r2SCAN+rVV10 gives the ligand transfer Cl* + Hdmae → dmae* + HCl (dmae = 2-dimethylaminoethoxide), which hands dmae to a top Mg atom (originally bonded to 5 Cl) on (101̄4) surface of MgCl₂ (cell area 1.56 nm²) (remark: the product has a lower form) a bond length of the newly formed O–Mg bond in the product state of 1.95 angstrom.